Computed values

formula & space group & functional & result \\
\hline
PbFCl-type gadolinium oxychloride & - & r²SCAN & electron DOS mass m$_{de}$ 2.8 m_e; CB effective density of states at 300 K 1.2e+20 cm⁻³; splitting between the lowest CB and the next like-spin CB 0.11 eV; valence-band hole effective mass 2.2 m_e; valence band DOS mass 6.9 m_e; effective DOS N$_{v}$ (T = 300 K) 4.5e+20 cm⁻³ \\
IrNdH$_{6}$ & R$\bar{3}$m & r²SCAN & electron DOS mass m$_{de}$ 4.0 m_e; CB effective density of states at 300 K 2e+20 cm⁻³; energy difference between the first and second conduction bands 1.21 eV; valence-band hole effective mass 0.43 m_e; valence band DOS mass 0.81 m_e; effective DOS N$_{v}$ (T = 300 K) 1.8e+19 cm⁻³ \\
YSmO$_{2}$S & P3m1 & r²SCAN & electron DOS mass m$_{de}$ 1.1 m_e; CB effective density of states at 300 K 2.8e+19 cm⁻³; energy difference between the first and second conduction bands 2.16 eV; valence-band hole effective mass 1.2 m_e; valence band DOS mass 3.0 m_e; effective DOS N$_{v}$ (T = 300 K) 1.3e+20 cm⁻³ \\
double perovskite barium magnesium tungstate & Fm$\bar{3}$m & r²SCAN & electron DOS mass m$_{de}$ 3.0 m_e; CB effective density of states at 300 K 1.3e+20 cm⁻³; energy difference between the first and second conduction bands 0.73 eV; valence-band hole effective mass 2.3 m_e; valence band DOS mass 7.5 m_e; effective DOS N$_{v}$ (T = 300 K) 5.2e+20 cm⁻³ \\
Ti$_{2}$NaN$_{3}$ & Cmcm & r²SCAN & electron DOS mass m$_{de}$ 0.51 m_e; CB effective density of states at 300 K 9.1e+18 cm⁻³; energy difference between the first and second conduction bands 1.46 eV; valence-band hole effective mass 0.19 m_e; valence band DOS mass 0.48 m_e; effective DOS N$_{v}$ (T = 300 K) 8.4e+18 cm⁻³ \\
GdSbO2Br2 & P4mm & r²SCAN+rVV10 & electron DOS mass m$_{de}$ 0.31 m_e; CB effective density of states at 300 K 4.3e+18 cm⁻³; splitting between the lowest CB and the next like-spin CB 1.00 eV; valence-band hole effective mass 1.3 m_e; valence band DOS mass 4.9 m_e; effective DOS N$_{v}$ (T = 300 K) 2.8e+20 cm⁻³ \\
C12H11CdCl2N5O3 & P-1 & r²SCAN+rVV10 & electron DOS mass m$_{de}$ 12 m_e; CB effective density of states at 300 K 9.9e+20 cm⁻³; energy difference between the first and second conduction bands 0.17 eV; valence-band hole effective mass 2.5 m_e; valence band DOS mass 4.8 m_e; effective DOS N$_{v}$ (T = 300 K) 2.7e+20 cm⁻³ \\
calcium tungstate & I4$_{1}$/amd & r²SCAN & electron DOS mass m$_{de}$ 1.2 m_e; CB effective density of states at 300 K 3.2e+19 cm⁻³; energy difference between the first and second conduction bands 0.59 eV; valence-band hole effective mass 5.9 m_e; valence band DOS mass 7.6 m_e; effective DOS N$_{v}$ (T = 300 K) 5.2e+20 cm⁻³ \\
C$_{24}$H$_{37}$AuCl$_{4}$O$_{10}$ & P$\bar{1}$ & r²SCAN+rVV10 & electron DOS mass m$_{de}$ 1.9 m_e; CB effective density of states at 300 K 6.5e+19 cm⁻³; energy difference between the first and second conduction bands 3.64 eV; valence-band hole effective mass 24 m_e; valence band DOS mass 11 m_e; effective DOS N$_{v}$ (T = 300 K) 9.8e+20 cm⁻³ \\
AgCu2TaS4 & P-42m & r²SCAN & electron DOS mass m$_{de}$ 1.2 m_e; CB effective density of states at 300 K 3.5e+19 cm⁻³; energy difference between the first and second conduction bands 0.59 eV; valence-band hole effective mass 0.98 m_e; valence band DOS mass 1.8 m_e; effective DOS N$_{v}$ (T = 300 K) 6.1e+19 cm⁻³ \\
RbPaS3 & Pm-3m & r²SCAN+rVV10 & electron DOS mass m$_{de}$ 9.4 m_e; CB effective density of states at 300 K 7.3e+20 cm⁻³; energy difference between the first and second conduction bands 0.00 eV; valence-band hole effective mass 0.63 m_e; valence band DOS mass 3.2 m_e; effective DOS N$_{v}$ (T = 300 K) 1.5e+20 cm⁻³ \\
C$_{6}$H$_{2}$Cl$_{3}$OTl & C2/c & r²SCAN+rVV10 & electron DOS mass m$_{de}$ 2.0 m_e; CB effective density of states at 300 K 7.2e+19 cm⁻³; energy difference between the first and second conduction bands 0.00 eV; valence-band hole effective mass 11 m_e; valence band DOS mass 9.0 m_e; effective DOS N$_{v}$ (T = 300 K) 6.8e+20 cm⁻³ \\
Pd$_{2}$NiRb$_{2}$O$_{6}$ & C2/m & r²SCAN+U & electron DOS mass m$_{de}$ 3.7 m_e; CB effective density of states at 300 K 1.8e+20 cm⁻³; splitting between the lowest CB and the next like-spin CB 0.09 eV; valence-band hole effective mass 14 m_e; valence band DOS mass 19 m_e; effective DOS N$_{v}$ (T = 300 K) 2e+21 cm⁻³ \\
CuRbTe & C2/m & r²SCAN+rVV10 & electron DOS mass m$_{de}$ 0.24 m_e; CB effective density of states at 300 K 3e+18 cm⁻³; energy difference between the first and second conduction bands 0.07 eV; valence-band hole effective mass 0.47 m_e; valence band DOS mass 1.4 m_e; effective DOS N$_{v}$ (T = 300 K) 4.1e+19 cm⁻³ \\
C$_{6}$H$_{6}$ONBr & P2$_{1}$ & r²SCAN+rVV10 & electron DOS mass m$_{de}$ 13 m_e; CB effective density of states at 300 K 1.2e+21 cm⁻³; energy difference between the first and second conduction bands 0.00 eV; valence-band hole effective mass 3.0 m_e; valence band DOS mass 6.5 m_e; effective DOS N$_{v}$ (T = 300 K) 4.2e+20 cm⁻³ \\
TlGaAl2Cl8 & P-3m1 & r²SCAN+rVV10 & electron DOS mass m$_{de}$ 1.7 m_e; CB effective density of states at 300 K 5.8e+19 cm⁻³; energy difference between the first and second conduction bands 0.25 eV; valence-band hole effective mass 2.9 m_e; valence band DOS mass 5.4 m_e; effective DOS N$_{v}$ (T = 300 K) 3.1e+20 cm⁻³ \\
Rb3NdAc2Te6 & C2/m & r²SCAN+rVV10 & electron DOS mass m$_{de}$ 1.2 m_e; CB effective density of states at 300 K 3.3e+19 cm⁻³; energy difference between the first and second conduction bands 0.24 eV; valence-band hole effective mass 0.78 m_e; valence band DOS mass 1.4 m_e; effective DOS N$_{v}$ (T = 300 K) 4.1e+19 cm⁻³ \\
Cr$_{2}$Cs$_{3}$O$_{8}$H & C2/c & r²SCAN & electron DOS mass m$_{de}$ 10 m_e; CB effective density of states at 300 K 8e+20 cm⁻³; energy difference between the first and second conduction bands 0.00 eV; valence-band hole effective mass 17 m_e; valence band DOS mass 20 m_e; effective DOS N$_{v}$ (T = 300 K) 2.2e+21 cm⁻³ \\
MnBaS$_{3}$ & Pnma & r²SCAN & electron DOS mass m$_{de}$ 2.9 m_e; CB effective density of states at 300 K 1.2e+20 cm⁻³; splitting between the lowest CB and the next like-spin CB 0.00 eV; valence-band hole effective mass 1.1 m_e; valence band DOS mass 1.2 m_e; effective DOS N$_{v}$ (T = 300 K) 3.3e+19 cm⁻³ \\
ScLa$_{3}$S$_{6}$ & P2$_{1}$/m & r²SCAN+rVV10 & electron DOS mass m$_{de}$ 0.88 m_e; CB effective density of states at 300 K 2.1e+19 cm⁻³; energy difference between the first and second conduction bands 0.48 eV; valence-band hole effective mass 0.84 m_e; valence band DOS mass 1.1 m_e; effective DOS N$_{v}$ (T = 300 K) 2.7e+19 cm⁻³ \\
C$_{4}$H$_{7}$N$_{3}$O$_{2}$S & P2/c & r²SCAN+rVV10 & electron DOS mass m$_{de}$ 6.3 m_e; CB effective density of states at 300 K 4e+20 cm⁻³; energy difference between the first and second conduction bands 0.00 eV; valence-band hole effective mass 8.0 m_e; valence band DOS mass 11 m_e; effective DOS N$_{v}$ (T = 300 K) 9e+20 cm⁻³ \\
YAs$_{3}$O$_{9}$ & Cc & r²SCAN & electron DOS mass m$_{de}$ 0.63 m_e; CB effective density of states at 300 K 1.3e+19 cm⁻³; energy difference between the first and second conduction bands 0.94 eV; valence-band hole effective mass 7.0 m_e; valence band DOS mass 8.1 m_e; effective DOS N$_{v}$ (T = 300 K) 5.8e+20 cm⁻³ \\
C$_{24}$H$_{24}$O$_{18}$Yb$_{2}$ & P$\bar{1}$ & r²SCAN+rVV10 & electron DOS mass m$_{de}$ 21 m_e; CB effective density of states at 300 K 2.4e+21 cm⁻³; splitting between the lowest CB and the next like-spin CB 0.00 eV; separation between the spin-up and spin-down conduction band minima 2.54 eV; valence-band hole effective mass 3.5 m_e; in-plane hole mass 4.1 m_e \\
AmCuBa$_{2}$O$_{6}$ & I4/mmm & r²SCAN & electron DOS mass m$_{de}$ 7.6 m_e; CB effective density of states at 300 K 5.3e+20 cm⁻³; splitting between the lowest CB and the next like-spin CB 0.55 eV; valence-band hole effective mass 11 m_e; valence band DOS mass 13 m_e; effective DOS N$_{v}$ (T = 300 K) 1.2e+21 cm⁻³ \\